Simulation summary

formula	symmetry	system	theory	result
Cd1 Cl2	-	freestanding sheet, +0.8% in-plane biaxial strain	PBE	lowest optical phonon at the zone centre (negative if imaginary) 117.8 cm⁻¹
Mg2 N2 Pb1	P-3m1	-	PBE	lowest optical phonon at the zone centre (negative if imaginary) 57.18 cm⁻¹
antifluorite Mg2Ge	Fm-3m	-	PBEsol	lowest optical phonon at the zone centre (negative if imaginary) 217.4 cm⁻¹
Ge6 Nb2 W1	C222	-	PET-MAD-S 1.6 (machine-learned potential)	lowest optical phonon at the zone centre (negative if imaginary) 112.0 cm⁻¹
Li3Sb	Fm-3m	-	r2SCAN	lowest optical phonon at the zone centre (negative if imaginary) 165.9 cm⁻¹
ordered InSb0.25As0.75	P-43m	(001) in-plane biaxial strain of +3%, no out-of-plane cell relaxation	MACE-MPA-0 (machine-learned potential)	lowest optical phonon at the zone centre (negative if imaginary) 53.87 cm⁻¹
In2GaAsSb2	P3m1	at 3 GPa	PET-OMat-S+D3(BJ) (machine-learned potential)	lowest optical phonon at the zone centre (negative if imaginary) 25.16 cm⁻¹
GaAlAs2	Pmn21	-	PBE	lowest optical phonon at the zone centre (negative if imaginary) 72.70 cm⁻¹
S2 Sb2 Te1	I4/mmm	P = 2 GPa	PET-OMat-S (machine-learned potential)	lowest optical phonon at the zone centre (negative if imaginary) -64.22 cm⁻¹
ordered Sc0.5Al0.5N	R-3m	-	PBE	lowest optical phonon at the zone centre (negative if imaginary) 205.3 cm⁻¹; mean electronic relative permittivity 8.032; long-wavelength refractive index (mean over directions) 2.834; birefringence (extraordinary less ordinary index) -0.025
ordered HgS0.5Se0.5	P-4m2	-	PBE	lowest optical phonon at the zone centre (negative if imaginary) 21.75 cm⁻¹
ordered In0.5Ga0.5As	P3m1	-	PBE	lowest optical phonon at the zone centre (negative if imaginary) 36.94 cm⁻¹
half-Heusler MgNiBi	F-43m	-	SevenNet-l3i5 (machine-learned potential)	lowest optical phonon at the zone centre (negative if imaginary) 141.9 cm⁻¹
Mg1 N2 Sn1	R3m	-	PET-MAD-S 1.6 (machine-learned potential)	lowest optical phonon at the zone centre (negative if imaginary) 135.5 cm⁻¹
Mn2NiCdSb2	R3m	-	MACE-MPA-0 (machine-learned potential)	lowest optical phonon at the zone centre (negative if imaginary) 52.93 cm⁻¹
Mg2 Pb2 Se1 Te3	Pmmm	-	MACE-MPA-0 (machine-learned potential)	lowest optical phonon at the zone centre (negative if imaginary) -130.9 cm⁻¹